Q: What does the Wannier-Mott model (on r2SCAN's masses and permittivity) give for AlGeSe [#166] (remark: by the Wannier-Mott model)?
A: The calculated electron–hole binding energy counted in the optical gap E_opt is 0.02 eV.

Q: What does the Wannier-Mott model (on r2SCAN's masses and permittivity) give for TiSn₂O₄ [#135] (remark: by the Wannier-Mott model)?
A: The calculated electron–hole binding energy counted in the optical gap E_opt is 0.19 eV.